DFT results

DFT-HSE06 gives interstitial molecular N₂ in amorphous InGaZnO₄ (at the edge of a void, where it stays intact as N₂ at net charge 0, neither N attached to a metal, electron chemical potential at the CBM, N₂ gas reservoir) (remark: a learned potential made the glass; not checked against measurements; without dispersion; one site in one model) a defect formation energy, q = 0 of 0.92 eV.
optB88-vdW//rev-vdW-DF2 predicts that cyclo[C(CH₂CH₃)CHCH(O)CHCH](ads) on Ru(101̄1) (remark: the same calculation in rev-vdW-DF2 missed its lab check) has a formation energy taking CH₄(g), H₂O(g) and H₂(g) as reference states of 4.79 eV.
RPBE//rev-vdW-DF2 predicts that BNB adsorbed on the Mo (110) facet (remark: the same calculation in rev-vdW-DF2 missed its lab check) has a formation energy taking BH₃(g), NH₃(g) and H₂(g) as reference states of -2.61 eV.
RPBE//rev-vdW-DF2 predicts that the Ta(HI)NI₂ adsorbate on an ε-TaN(101̄1) slab with N termination (remark: the same calculation in rev-vdW-DF2 missed its lab check; some starts fell apart, so it may be short-lived) has a ΔEf [Ta(s), HI(g), NH₃(g), H₂(g) reference] of -4.30 eV.
r2SCAN+rVV10//rev-vdW-DF2 gives SiCl₂CH₃ adsorbed on the Ir (111) facet (remark: the same calculation in rev-vdW-DF2 missed its lab check) an energy of formation from CH₄(g), SiH₄(g), HCl(g) and H₂(g) of -3.68 eV.
optB88-vdW//rev-vdW-DF2 predicts that adsorbed MoN(CO)₃ on β-phase Mo₂N(001) with a mixed Mo–N termination (remark: the same calculation in rev-vdW-DF2 missed its lab check) has a reaction energy of formation from solid molybdenum and the gases CH₄, H₂O, NH₃ and H₂ of 3.33 eV.
optB88-vdW//rev-vdW-DF2 predicts that Rh(cyclo[CH₂CH₂CHCHCH₂CHCHCH]) on the Rh(111) surface (remark: the same calculation in rev-vdW-DF2 missed its lab check) has a formation energy, ΔE_form, using solid Rh, CH₄ gas and H₂ gas as references of 7.26 eV.
r2SCAN+rVV10//rev-vdW-DF2 predicts that star-C4 adsorbed on Si-terminated NiSi2(111) (star-C4: three bare carbon atoms around a fourth) (remark: the same calculation in rev-vdW-DF2 missed its lab check; the surface itself rearranges) has a ΔEf [CH₄(g)/H₂(g) reference] of 11.58 eV.
rev-vdW-DF2 gives CNH₂ on the Al-terminated (100) surface of RuAl (remark: this method missed its lab check) a formation energy taking CH₄(g), NH₃(g) and H₂(g) as reference states of 2.22 eV.
DFT-HSE06 gives a +2 charged peroxide defect (self-trapped holes) in amorphous indium gallium zinc oxide (In:Ga:Zn = 10:1:1) (localized within a few Å of an O site at the valence band maximum, originally coordinated by one Zn (1.99 Å) and two In (2.00, 2.05 Å), Fermi level at the CBM, referenced to the defect-free film) (remark: a learned potential made the glass; not checked against measurements, and a related check on crystals missed; one site in one model; includes a lasting rearrangement of the glass) a defect formation energy, q = +2 of 2.54 eV.
DFT-r2SCAN predicts that one N atom replacing one O atom in amorphous In-Ga-Zn oxide (In:Ga:Zn atomic ratio 1:1:2) (O site with bonds to Zn (1.92, 1.95 Å) and In (2.11 Å) before defect formation, εF at the CBM, μ = ½E(N₂) and ½E(O₂)) (remark: a learned potential made the glass; not checked against measurements, and a related check on crystals missed; one site in one model; includes a lasting rearrangement of the glass) has a defect formation energy, q = +1 of 4.80 eV.
DFT-HSE06 gives interstitial H near the interface of amorphous ZrO2 on amorphous SiO2 (1.3 Å into the amorphous SiO2 from interface 1, bonded to 1 O at charge +1, bonded to 1 Si at charge -1, Fermi level at the VBM of amorphous ZrO2, against H2 molecules) (remark: one site in one model; not checked against measurements) a formation energy (q = +1) of -3.36 eV.